When a (010)-oriented PbSnS₂ surface in Amm2 (thickness t = 6.2 Å) is calculated with DFT (PBEsol), the VBM depth below vacuum is 4.8 eV.

When a (010)-oriented GeSiO₄ surface in Cmmm (thickness t = 12.3 Å) is calculated with DFT (PBEsol), the VBM depth below vacuum is 7.8 eV.

When a (010)-cut slab of SrCaH₄ (ca. 14 Å thick, in the ordered crystal's own setting, outermost H sites occupied by Cl) is calculated with DFT-LDA, the VBM depth below vacuum is 5.6 eV.

When a V_Mo (q = 0) center in a sheet of WMoS₄ (36-atom supercell) is calculated with HSE06 hybrid DFT, the VBM depth below vacuum is 6.1 eV.

When an ultrathin sheet of 1T-hafnium disulphide (number of layers: 1) is calculated with DFT-LDA, the VBM depth below vacuum is 6.5 eV.

We ran LAK on a (110)-oriented zinc-blende gallium antimonide surface (thickness t = 8.6 Å) and found that its VBM depth below vacuum is 4.7 eV. As measured, it has an ionisation energy of 4.76 eV (single crystal, (110) face, photoelectric threshold).

When an ultrathin sheet of 4H-tin(IV) sulfide (2 ML) is calculated with PBE+D3, the VBM depth below vacuum is 6.8 eV. Measurements on SnS2 (P-3m1) find an ionisation energy of 6.44 eV (single crystal, 300 K, slight surface contamination, possible band bending, XPS).

We ran TPSS on the (110) surface of HfZrO4 in I41/a (3.6 Å film) and found that its VBM depth below vacuum is 6.1 eV.